DFT results

r2SCAN+D3(BJ) predicts that the (11-20) facet of hexagonal ZrTiB4 [P6/mmm] (9.3 Å film) has a calculated band gap of 0.00 eV. DFT-HSE06 gives monoclinic Mg2Sc2MnS6 [C2/m] a calculated band gap of 2.14 eV. DFT-HSE06 gives a (10-11)-cut slab of HfB2 (about 15 Å thick) a calculated band gap of 0.00 eV. DFT-PBEsol predicts that the (100) surface of Tl5BiSe4 [C2/m] (8.4 Å film) has a calculated band gap of 0.32 eV. DFT-HSE06 gives the (001) surface of Fe2GeO5 [Cmcm] (14.2 Å film) a calculated band gap of 1.89 eV. DFT-HSE06 gives tetragonal ScZrInGa [P4mm] a calculated band gap of 0.00 eV. DFT-HSE06 gives the (11-20) surface of NaNiO6I [P312] (7.4 Å film) a calculated band gap of 2.70 eV. HISS gives the (110) facet of cubic MgRuCoSi [F-43m] (12.3 Å film) a calculated band gap of 0.00 eV. HISS+SOC gives Sc2AsSb [P4/mmm] a calculated band gap of 0.00 eV. evGW0@PBEsol gives monoclinic Mg2CdZnSe4 [Cm] a calculated band gap of 2.35 eV. DD-r2SCANH predicts that orthorhombic KHS [Pmc21] has a calculated band gap of 6.23 eV. DFT-r2SCAN gives the (110) surface of NiTaO4 [I41md] (11.6 Å film) a calculated band gap of 0.59 eV. Experimentally, TlCl (Pm-3m) has a band gap of 3.22 eV (indirect). DFT (LDA) predicts that cubic TlCl [Fm-3m] has a calculated band gap of 2.28 eV. HSEsol+SOC gives the (100) facet of monoclinic Ge2STe [P21/m] (11.5 Å film) (remark: doubtful: the cells may differ in a second way, such as a distortion that only some of them made, so their differences needn't come from the stated change) a calculated band gap of 1.34 eV. DFT-HSE06 gives the (110) facet of tetragonal Hf5MnFe4 [P4/mmm] (8.8 Å film) a calculated band gap of 0.00 eV. HSEsol predicts that ScIn2N3 [Immm] has a calculated band gap of 1.85 eV.